Calculated properties

At the HSE06 level, the lead thorium iodide PbThI6 (space group No. 163) shows a theoretical energy gap of 2.94 eV.

According to r2SCANh, the barium strontium hafnium oxide BaSr2Hf2O7 (space group No. 139) has a theoretical energy gap of 5.03 eV.